Simulation summary

Within RPBE, the Σ13(320) symmetric tilt grain boundary with a [001] tilt axis in bcc Mo (remark: the same calculation in r2SCAN missed its lab check) is found to have a grain boundary energy of 1.726 J/m². the Σ89 (994)[1-10] symmetric tilt grain boundary in bcc Ta was studied in DFT (PBEsol) (remark: the same calculation in r2SCAN missed its lab check; may depend on the cell's size), where its grain boundary energy equals 1.425 J/m². the asymmetric 33.3° tilt grain boundary about [111], (-1 7 -6)/(-2 3 -1) in fcc Cu was studied in DFT (PBEsol) (remark: not checked against measurements), where its grain boundary energy equals 1.06 J/m². the (021) twin boundary in monoclinic HfO2 was studied in DFT (PBEsol) (remark: not checked against measurements), where its grain boundary energy equals 1.213 J/m².